Simulation summary

When a Si atom (bonded to 1 O at 1.61 Å and 3 Si at 2.33 to 2.35 Å; bonded to the added O; 7.5 Å into the Si from the Si/SiO2 interface at the channel's upper face) at interstitial O (charge 0; 6.5 Å into the Si from the Si/SiO2 interface at the channel's upper face) in a stack of HfO2/SiO2 on Si(001) is calculated with r2SCAN ΔSCF on HSE06 geometries (remark: atoms' shifts narrowly missed their lab check; one small model of the interface; the frozen core made Si's shifts 12% too large in test molecules), the Si 2p core-level shift relative to the same atom in the defect-free structure is 0.57 eV.

When a Si atom (bonded to 3 O at 1.58 to 1.60 Å and 1 F at 1.68 Å; bonded to the added F; 2.0 Å into the amorphous SiO2 from the interface at the Ga face (0001) of GaN) at an O vacancy with added F (charge +1; 1.0 Å into the amorphous SiO2 from the interface at the Ga face (0001) of GaN) in a stack of SiO<sub>2</sub> on the polar planes of GaN is calculated with HSE06 ΔSCF (remark: atoms' shifts narrowly missed their lab check; one small model of the interface; the frozen core made Si's shifts 12% too large in test molecules), the ΔBE(Si 2p) vs. the interior mean of defect-free amorphous SiO<sub>2</sub> is 0.72 eV.

When a Si atom (bonded to 4 O at 1.59 to 1.62 Å; 3.5 Å from the defect's centre; 1.7 Å into the amorphous SiO2 from the SiO2/Hf0.5Zr0.5O2 interface nearest the channel's lower face) at an O vacancy (charge +2; 0.9 Å into the amorphous Hf0.5Zr0.5O2 from the SiO2/Hf0.5Zr0.5O2 interface nearest the channel's lower face) in a stack of Hf0.5Zr0.5O2/SiO2 on Si(001) is calculated with r2SCAN ΔSCF on HSE06 geometries (remark: atoms' shifts narrowly missed their lab check; one small model of the interface; includes a wider rearrangement of the stack; atoms move off their sites; the frozen core made Si's shifts 12% too large in test molecules; includes this model's interface dipole), the Si 2p XPS chemical shift from the mean binding energy inside the defect-free silicon is 3.74 eV.

We ran PBEsol ΔSCF on HSE06 geometries on a Si atom (bonded to 1 H at 1.55 Å, 2 Si at 2.36 to 2.38 Å and 1 P at 2.37 Å; bonded to the added H and P; 1.3 Å into the Si0.75Ge0.25 from the Si0.75Ge0.25/SiO2 interface at the channel's upper face) at P on Si's site with added H (charge 0; 1.9 Å into the Si0.75Ge0.25 from the Si0.75Ge0.25/SiO2 interface at the channel's upper face) in a stack of HfO2/SiO2 on Si0.75Ge0.25(001) strained to Si (remark: atoms' shifts narrowly missed their lab check; one small model of the interface; the alloy is an ordered stand-in; the frozen core made Si's shifts 12% too large in test molecules) and found that its Si 2p CLS vs. the mean BE in the defect-free Si<sub>0.75</sub>Ge<sub>0.25</sub> interior is 0.21 eV, its initial-state component of the Si 2p binding-energy shift, referenced to the average peak position inside the pristine Si<sub>0.75</sub>Ge<sub>0.25</sub> is 0.04 eV and its core-hole relaxation part of the Si 2p chemical shift with respect to the mean line inside the defect-free Si<sub>0.75</sub>Ge<sub>0.25</sub> is 0.17 eV.

When a Si atom (bonded to 3 O at 1.63 to 1.67 Å and 1 Si at 2.48 Å; 1.3 Å from the defect's centre; 5.3 Å into the amorphous SiO2 from the other interface) at an O vacancy (charge 0; 5.1 Å into the amorphous SiO2 from the interface) in a stack of layer of SiO<sub>2</sub> on top of Si<sub>3</sub>N<sub>4</sub> is calculated with PBEsol ΔSCF on HSE06 geometries (remark: atoms' shifts narrowly missed their lab check; one small model of the interface; the frozen core made Si's shifts 12% too large in test molecules), the Si 2p core-level shift relative to the same atom in the defect-free structure is -0.54 eV, the initial-state component of the Si 2p CLS vs. the same atom in the defect-free cell is -0.04 eV and the contribution of final-state screening to the silicon 2p XPS shift compared with the same atom without the defect is -0.50 eV.

When the Si-Si pair (Si<sub>Ga</sub>–Si<sub>Ga</sub>) in 3C-GaP (charge 0, atom: Si with 3 P at 2.25 to 2.26 Å and 1 Si at 2.54 Å, part of the defect) is calculated with PBEsol ΔSCF on r2SCAN geometries (remark: such values missed their lab check; one k-point can split like atoms by about 0.3 eV; the frozen core may make Si's shifts 10 to 20% too large), the Si 2p core-level binding energy shift relative to substitutional Si on the Ga site in charge state +1 is -1.24 eV.

We ran PBEsol ΔSCF on r2SCAN geometries on a substitutional Nb impurity at the Si site (Nb<sub>Si</sub>) in zinc blende Si<sub>0.5</sub>Ge<sub>0.5</sub> in F-43m (an ordered alloy, charge +1, atom: Si with 4 Ge at 2.41 to 2.49 Å and 1 Nb at 3.17 Å, 3.2 Å from the defect) (remark: such values missed their lab check; one k-point can split like atoms by about 0.3 eV; the frozen core may make Si's shifts 10 to 20% too large) and found that its ΔE<sub>B</sub>(Si 2p) relative to the perfect crystal is 0.31 eV.

When a Si atom (bonded to 3 C at 1.80 to 1.81 Å; 2.4 Å from the defect's centre; 3.6 Å into the 4H-SiC from the interface at the Si face (0001) of 4H-SiC) at a C vacancy (charge +2; 1.3 Å into the 4H-SiC from the interface at the Si face (0001) of 4H-SiC) in a stack of SiO2 on the polar faces of 4H-SiC is calculated with HSE06 ΔSCF (remark: atoms' shifts narrowly missed their lab check; one small model of the interface; atoms move off their sites; the frozen core made Si's shifts 12% too large in test molecules), the Si 2p core-level shift relative to the same atom in the defect-free structure is 1.74 eV.

When a Si atom (bonded to 4 Si at 2.34 to 2.36 Å; 3.8 Å from the defect's centre; 6.5 Å into the Si from the other interface) at a Si vacancy (charge -1; spin moment 1 μB; 8.6 Å into the Si from the interface) in a stack of SiO<sub>2</sub> film on the Si(110) substrate is calculated with r2SCAN ΔSCF on HSE06 geometries (remark: atoms' shifts narrowly missed their lab check; one small model of the interface; the mean of any spin-split line; the frozen core made Si's shifts 12% too large in test molecules), the Si 2p XPS chemical shift from the mean binding energy inside the defect-free silicon is -0.43 eV.

We ran HSE06 ΔSCF on a Si atom (bonded to 1 N at 1.83 Å and 3 Si at 2.34 to 2.47 Å; bonded to the added N; 1.7 Å into the Si from the interface) at a Si dangling bond (backed by three Si) with N in place of the Si (charge 0; 1.0 Å into the Si from the interface) in a stack of HfO<sub>2</sub> film on the Si(001) substrate (remark: atoms' shifts narrowly missed their lab check; one small model of the interface; the frozen core made Si's shifts 12% too large in test molecules) and found that its Si 2p XPS chemical shift from the mean binding energy inside the defect-free silicon is 1.02 eV.

When a Si atom (bonded to 1 O at 1.64 Å and 3 Si at 2.36 to 2.48 Å; 2.5 Å from the defect's centre; 1.1 Å into the Si from the interface) at a regular Si-Si bond with added F (charge -1; 1.0 Å into the Si from the interface) in a stack of Si<sub>4</sub>O<sub>5</sub>N<sub>2</sub> film on the Si(001) substrate is calculated with HSE06 ΔSCF (remark: atoms' shifts narrowly missed their lab check; one small model of the interface; atoms move off their sites; a bond of the stack has broken; the frozen core made Si's shifts 12% too large in test molecules), the Si 2p core-level shift relative to the same atom in the defect-free structure is -0.55 eV.

We ran HSE06 ΔSCF on a Si atom (bonded to 4 O at 1.57 to 1.73 Å; 2.2 Å from the defect's centre; 1.5 Å into the amorphous SiO2 from the interface) at an O vacancy (charge +2; 3.1 Å into the amorphous SiO2 from the interface) in a stack of amorphous ZrO<sub>2</sub> film on amorphous SiO<sub>2</sub> (remark: atoms' shifts narrowly missed their lab check; one small model of the interface; the frozen core made Si's shifts 12% too large in test molecules; not converged with the cell's size) and found that its ΔBE(Si 2p) vs. the interior mean of defect-free amorphous SiO<sub>2</sub> is 0.61 eV.